First-principles data

Crystal, Symmetry, Case, Functional, Remark, Calculated band-gap energy [eV]
Mo2IrO6, P-3m1, at 2.5 GPa, OFR2, not the ground state, 0.00
Ga2IBr, "C2/m, no. 12", -, HSE06+D3, -, 1.26